Simulation summary

When the (110) surface of Tl8Ti8W7SeO40F8 in C2 is calculated with r2SCAN meta-GGA, the surface formation energy is 0.51 J/m2.
When the (011) Y16CrMo15O48 surface in No. 2 is calculated with r²SCAN+U (remark: may be polar), the surface formation energy is 1.91 J/m2.